Calculated properties

gas-phase reaction [CuMe]2 → 2 CuMe by a collision-limit estimate on PBE0-D3(BJ) (remark: not checked against measurements) -> upper bound on log10(k∞/s⁻¹) at 200 °C 4.1, upper bound on log10(k∞/s⁻¹) at 300 °C 6.1, upper bound on log10(k∞/s⁻¹) at 400 °C 7.5
otherwise clean GaAs(001)-c(4×4)β, reaction C2H5* → H* + C2H4(g) (β-hydride elimination; the group's β H atom goes to a surface As atom that is bonded to its site) at the two atoms of one dimer (As-C2H5 and bare As), the dimer is the middle one of its block, 1.28 nm² cell by r²SCAN+rVV10 (remark: other bonds change too) -> zero-point vibrational energy (ZPVE) correction to the reaction energy for forming the separated products -0.20 eV
Si3Ge (P-4m2) with Sb on 6.25% of the Ge sites (7.5×10²⁰ cm⁻³), ordered alloy, periodic array of neutral dopants, at the undoped r2SCAN lattice, no spin-orbit coupling by TASK on r²SCAN geometries (remark: the same calculation in HSE06 missed its lab check; the sampled k-points may miss some valleys) -> Fermi level position with respect to the valence band edge (EF − Ev) 1.187 eV, electron optical effective mass 0.432 m₀, bare free-carrier plasmon energy 1.55 eV
methylated amorphous SiO2 (a model of SiOCH), with 2.8 Si-CH3 and 1.4 OH per nm², reaction [C5H9O2]* + Ru(tmm)(CO)3 → [C5H9O2]Ru(tmm)(CO)2* + CO (Ru(tmm)(CO)3 = tricarbonyl(trimethylenemethane)ruthenium) at a full inhibitor layer of pivalic acid (bound by tBuCOOH + OH* → C5H9O2* + H2O; 0.7 per nm²), 1.45 nm² cell, gas at 10 Pa by transition-state theory on rev-vdW-DF2//r²SCAN+rVV10 (remark: not checked against measurements; an unconfirmed saddle; one patch of a glass that a learned potential made; the slab may have a lower form; with estimated vibrations) -> lg(r_net / s⁻¹) per site, competing pathways excluded, T = 150 °C -21.8, lg(r_net / s⁻¹) per site, competing pathways excluded, T = 250 °C -17.7, lg(r_net / s⁻¹) per site, competing pathways excluded, T = 350 °C -15.0
Ti(N(CH3)2)2 adsorbed on Al-terminated γ-TiAl(110) by rev-vdW-DF2 -> minimum Ti(ads)-Ti(surf) bond distance 2.60 angstrom, shortest adsorbate-to-substrate Ti–Al bond distance 2.77 angstrom, shortest adsorbate-to-substrate N–Al bond distance 2.02 angstrom, Ti–N bond length in the adsorbate 2.08 angstrom, C–N bond length in the adsorbate 1.47 angstrom, maximum Ti-C bond length within the adsorbate 2.61 angstrom
a free-standing (110) film of 12 cation layers cut from anatase (I41/amd) TiO2, with 1 H2O taken up on each face per 25 Å² cell by r²SCAN+rVV10 (remark: not checked against measurements) -> mean surface M–(μ_2-O) bond distance 1.85 angstrom, average net atomic charge (Bader) of surface oxygen with 2 cation neighbors -1.11 e, mean surface M–(μ_3-O) bond distance 1.94 angstrom, average net atomic charge (Bader) of surface oxygen with 3 cation neighbors -1.19 e, mean d(M–OH) for surface OH bonded to 1 cation 1.82 angstrom, average Bader charge of surface OH bonded to 1 cation -0.53 e
a-InGaZnO (In:Ga:Zn = 2:1:2), O atom (neighbours Ga at 1.84 Å (which has 4 O), Ga at 1.88 Å (5 O), In at 2.38 Å (5 O)), defect-free, quenched sample 4, 1 eV broadening, energy scale calibrated to ZnO's measured peak by LAK with a full core hole on r²SCAN geometries (remark: such values missed their lab check; a learned potential made the glass) -> O K-edge absorption onset at a cross section of 0.25 Mb 532.33 eV, intensity-weighted mean energy of the O K-edge absorption (528–548 eV) 538.32 eV, O K-edge XAS peak position (1st of 2 peaks) 533.8 eV, O K-edge XAS peak position (peak 2 of 2) 537.8 eV
rutile TiO2 with 2 In_Ti and 2 H_i per 8-f.u. cell, lowest arrangement found, stress-free, space group Ima2, the ideal rutile cell's axes a ≤ b by PBEsol on r²SCAN+rVV10 geometries (remark: not checked against measurements) -> mean Born dynamical charge of oxygen in the a direction -2.66 e, mean Born charge of oxygen in the b direction -2.66 e, average c-axis Born charge of oxygen -2.92 e, mean Born dynamical charge of hydrogen in the a direction 0.54 e, mean Born charge of hydrogen in the b direction 0.54 e, average c-axis Born charge of hydrogen 0.41 e
wurtzite Al0.67Sc0.33N with Si on 2.08% of the cation sites and C on 2.08% of the anion sites, stress-free, one quasi-random Al31Sc16SiCN47 cell by PBEsol (remark: the same calculation in r2SCAN+rVV10 missed its lab check) -> ion-clamped dielectric constant perpendicular to c 5.48, extraordinary component of the high-frequency dielectric tensor, E ∥ c 5.82
the gas-phase reaction SiCp(OMe)3 → SiCp(OMe)2 + OMe by a collision-limit estimate on r²SCAN-D4//PBE0-D3(BJ) (remark: not checked against measurements) -> upper bound on log10(k∞/s⁻¹) at 200 °C -32.4, upper bound on log10(k∞/s⁻¹) at 300 °C -23.3, upper bound on log10(k∞/s⁻¹) at 400 °C -16.9
Ba-substituted perovskite SrTiO3 (3 Ba on Sr sites per 4 formula units), lowest arrangement found, (001) film at +3% biaxial strain, space group Pmm2, pseudocubic axes a ≤ b by LDA (remark: not checked against measurements; for one orientation of the dopants; omits the quantum motion that keeps real SrTiO3 non-polar; includes local shifts around the defects) -> average polar shift of Ti in the a direction 0.154 angstrom, mean polar off-centring of titanium along the b axis 0.154 angstrom, mean polar off-centring of titanium along the c axis 0.000 angstrom
Al_Si substitutional defect at the coincidence-site interface of B20-type CoSi(001) and Ti-terminated TiN(111), one solute atom per 1.15 nm², matched at 6:15 surface cells, rotated by 0°, TiN strained by 1.5% and -2.4% by r2SCAN (remark: not checked against measurements; an idealized interface, with no sites tried inside the TiN; the host has moments that may be an artifact; the interface was relaxed in a higher electronic state; the conductor would break within itself first) -> free-surface segregation energy (substitutional, bulk CoSi reference, solute on the CoSi fracture face, negative = binding) 0.00 eV
hydrogen interstitial near the heterointerface of an amorphous SiO2 film on amorphous InGaZnO4, 5.3 Å into the amorphous InGaZnO4 from interface 1, bonded to 1 O at charge +1, bonded to 1 Ga at charge -1 by HSE06 (remark: one site in one model) -> net spin moment, q = -1 0.00 μB, length of the shortest bond formed by the H atom, with Ga, charge state -1 1.613 angstrom, IAO charge on the hydrogen atom (q = -1) -0.21 e
a-HfO2 with an OH site density of 6.7 sites/nm², reaction Si(nPr)(OMe)3 → Si(nPr)(OMe)2* + OMe* (with further changes of bonds; Si(nPr)(OMe)3 = trimethoxy(propyl)silane), 1.19 nm² cell by optB88-vdW//r²SCAN+rVV10 (remark: not checked against measurements; one patch of a glass that a learned potential made; other bonds change too) -> reaction energy with the products still adsorbed, referenced to the separated reactants -1.96 eV
polar o-HfO2 with 6.25% of the cations replaced by Sr and 3.12% of the O sites left vacant as compensation, stress-free, one quasi-random Hf30Sr2O62 cell, single domain, axis 1 the long one and 3 along the polarization as counted from fluorite by r²SCAN+rVV10 -> clamped-ion contribution to the piezoelectric constant e33 0.53 C/m2, relaxed-ion minus clamped-ion piezoelectric constant e33 -1.92 C/m2, frozen-ion elastic constant C33 426 GPa
first-order saddle point on the gas-phase potential energy surface for HfI4 + SiH3OH → Hf(OSiH3)I3 + HI, singlet path; second reactant: a molecular model of a lone silanol, in its smallest model; surface modeled: silica by ωB97X-D3(BJ) -> imaginary frequency magnitude 718 1/cm, total Hirshfeld charge of the reactant 1 fragment 0.07 e